Task: estimate the r2SCAN result for Bi3 Pd7 (space group C2/m, No. 12).
Answer: formation enthalpy -0.20 eV/atom

Q: What does r2SCAN+rVV10 give for CeSbS (space group P4/nmm)?
A: The formation enthalpy is -1.74 eV/atom.